Calculated properties

monoclinic ZrO2, pair made of oxygen-site chlorine and interstitial hydrogen by HSE06 (remark: the host may rearrange around Cl_O(+3)) -> binding energy (positive if they attract) (Cl_O(+3) + H_i(+1) → Cl_O–H_i(+4)) -0.25 eV
Cu2ZnSnSeS3 in #1, vacancy on the copper sublattice, 1a site, fractional coordinates 0.21, 0.74, 0.47, growth limit where the defect forms most readily by r²SCAN with HSE06 band edges -> formation energy with Fermi level in mid gap 0.49 eV
BaYCuSe3 (barium yttrium copper selenide) in #63, (0 1 0)-oriented surface, outermost layer Ba, subsurface 2 Se, from the bulk band edges by HSE06 -> electron affinity 1.1 eV
chalcopyrite BeSiAs2 in #122, beryllium-site lithium by DD-RSH-CAM -> transition level above valence band (0/-1) 0.06 eV, transition level below conduction band (0/-1) 1.62 eV
SbO(AsO4) in #19, oxygen-site nitrogen, 4a site at (0.19, 0.02, 0.81) by r²SCAN with HSE06 band edges (remark: further charges may be stable) -> transition level above valence band (0/-1) 2.71 eV, transition level below conduction band (0/-1) 1.26 eV
C in #227, (1 0 0)-oriented surface, outermost layer C, subsurface C by r2SCAN -> outer atoms move out from slab middle (C) -0.17 Å
Ga2O3 (gallium oxide) in #12, Mn_i diffusion, β-phase, triply positive, unpaired electrons: 4 by HSE06 -> migration barrier (along [0 1 0]) 0.59 eV
ordered CdTe0.25Se0.75 in #215, cadmium-site indium, at the defect's most favorable μ limit by r²SCAN+rVV10 with HSE06 band edges (remark: further charges may be stable) -> formation energy with Fermi level in mid gap -0.38 eV
AgCu2TaSe4 (silver copper tantalum selenide) in #111, silver-site samarium, at the defect's most favorable μ limit by r²SCAN+rVV10 with HSE06 band edges -> formation energy with Fermi level in mid gap 3.50 eV
diamond cubic Si, pair made of substitutional boron and substitutional tin by HSE06 (remark: shallow levels aren't counted) -> only stable charge -1 e
AgZnGaSe3 (silver zinc gallium selenide) in #8, Ag_i diffusion, ion charge: 1, path: the easiest by HSE06 on a learned potential's paths -> migration barrier 0.07 eV
stibnite (Sb2S3) by r²SCAN+rVV10 with HSE06 band edges -> p type limit above valence band 0.28 eV, n type limit below conduction band 0.51 eV